[DD-r2SCAN] alpha-quartz silica (P3221, #154), Si_{i}, net spin 0 μB at charge +2 and 1 μB at charge +1, in a metastable form at charge +1: generalized coordinate change ΔQ, charge states +2/+1 = 9.01 amu^½ Å, ΔR_max between charge states +2 and +1 = 0.89 Å
[r2SCAN] diamond cubic silicon (Fd-3m, #227), S_{Si}, net spin 1 μB at charge +1 and 0 μB at charge 0: generalized coordinate change ΔQ, charge states +1/0 = 0.32 amu^½ Å, ΔR_max between charge states +1 and 0 = 0.02 Å
[r2SCAN] β-silicon nitride, Ti_{i}, net spin 1 μB at charge -1 and 0 μB at charge -2 (remark: one charge is never the lowest (negative U)): generalized coordinate change ΔQ, charge states -1/-2 = 2.12 amu^½ Å, ΔR_max between charge states -1 and -2 = 0.22 Å
[r2SCAN] α-gallium nitride, Ni_{i}, net spin 2 μB at charge +2 and 1 μB at charge +1: generalized coordinate change ΔQ, charge states +2/+1 = 6.78 amu^½ Å, ΔR_max between charge states +2 and +1 = 0.74 Å
[DD-r2SCAN] 4H-silicon carbide, Au_{Si}, on the hexagonal site of Si, net spin 1 μB at charge -2 and 0 μB at charge -3: generalized coordinate change ΔQ, charge states -2/-3 = 0.58 amu^½ Å, ΔR_max between charge states -2 and -3 = 0.05 Å
[HSE06] monoclinic HfO2 (P21/c), Nb on Hf's site next to a vacancy of O, on the O site with 4 Hf neighbours at a mean 2.20 Å, net spin 2 μB at charge -1 and 1 μB at charge -2: generalized coordinate change ΔQ, charge states -1/-2 = 2.40 amu^½ Å, ΔR_max between charge states -1 and -2 = 0.16 Å
[r2SCAN] IGZO (InGaZnO4) (P2/m, #10), nearest-neighbor V_{O}–H_{i} pair, with its cations ordered, on the O site with 1 Ga + 3 In neighbours at a mean 2.15 Å, net spin 0 μB at charge +3 and 1 μB at charge +2, in a metastable form at charge +2 (remark: one charge is never the lowest (negative U); the pair isn't bound at some charges): generalized coordinate change ΔQ, charge states +3/+2 = 3.34 amu^½ Å, ΔR_max between charge states +3 and +2 = 0.18 Å
[HSE06] alpha-aluminum oxide, Sb_{Al}, net spin 0 μB at charge 0 and 1 μB at charge -1: generalized coordinate change ΔQ, charge states 0/-1 = 4.08 amu^½ Å, ΔR_max between charge states 0 and -1 = 0.34 Å